Al4TeSe2S (space group P3, trigonal) by MACE-MPA-0+D3(BJ) (machine-learned potential) -> formation energy per atom -0.6 eV per atom
NbSSe, sheet by GGA-PBE (remark: doubtful) -> WF 5.9 eV